1. gaseous RhH(NH2)Cp: ωB97X-D3(BJ) net dipole moment 2.18 D
2. gaseous Ru(CO)3(tBu-dad), name: tricarbonyl(1,4-di-tert-butyl-1,4-diazabutadiene)ruthenium: ωB97M-V without VV10//ωB97X-D3(BJ) net dipole moment 3.65 D
3. gaseous SiMe2(nPr), name: dimethyl(propyl)silicon: ωB97M-V without VV10//ωB97X-D3(BJ) net dipole moment 0.66 D
4. gaseous WOF: PBE0-D3(BJ) molecular dipole 1.53 D, energy of the highest occupied molecular orbital (HOMO) -7.09 eV, theoretical HOMO-LUMO gap (E_LUMO − E_HOMO) 3.90 eV, ZPE 11.0 kJ/mol, molar entropy in the standard state at 298 K 297 J/(mol K)
5. gaseous RuH(C6H6)(CH3O): ωB97X-D3(BJ) net dipole moment 4.56 D
6. gaseous Ag(acnac), acnac: 4-methylamino-3-penten-2-onato: PBE0-D3(BJ) permanent electric dipole moment 2.62 D, HOMO eigenvalue -5.59 eV, theoretical frontier orbital energy gap 3.83 eV, zero-point vibrational energy 400.0 kJ/mol, molar entropy under standard conditions of pressure, 298 K 435 J/(mol K), wavenumber of the strongest IR-active mode in the harmonic approximation 1526 1/cm
7. gaseous W(N(SiH3)2)F5: ωB97X-D3(BJ) net dipole moment 4.18 D
8. an isolated pair of neutral Mg and Cs atoms, lowest electronic state found, positive if the Cs end is positive: scalar-relativistic r2SCAN dipole moment at a separation of 3 Å 7.90 D, dipole moment at a separation of 3.25 Å 1.45 D, dipole moment at a separation of 3.5 Å 2.07 D, dipole moment at a separation of 3.75 Å 2.52 D
9. an isolated pair of neutral In and Re atoms, lowest electronic state found, positive if the Re end is positive: scalar-relativistic r2SCAN dipole moment at a separation of 1.5 Å 1.64 D, dipole moment at a separation of 1.6 Å 0.13 D, dipole moment at a separation of 1.8 Å 0.66 D, dipole moment at a separation of 2 Å 0.68 D, dipole moment at a separation of 2.2 Å 0.59 D, dipole moment at a separation of 2.4 Å 0.59 D
10. gaseous CH2CCO: PBE0-D3(BJ) molecular dipole 2.52 D, energy of the highest occupied molecular orbital (HOMO) -6.85 eV, theoretical HOMO-LUMO gap (E_LUMO − E_HOMO) 4.07 eV, ZPE 98.6 kJ/mol, molar entropy in the standard state at 298 K 275 J/(mol K)
11. gaseous Se(vinyl)Cl: PBE0-D3(BJ) permanent electric dipole moment 1.62 D, HOMO eigenvalue -6.51 eV, theoretical frontier orbital energy gap 4.37 eV, zero-point vibrational energy 114.2 kJ/mol, molar entropy under standard conditions of pressure, 298 K 318 J/(mol K), wavenumber of the strongest IR-active mode in the harmonic approximation 1664 1/cm
12. gaseous SiI(CH3)3: ωB97X-D3(BJ) net dipole moment 2.63 D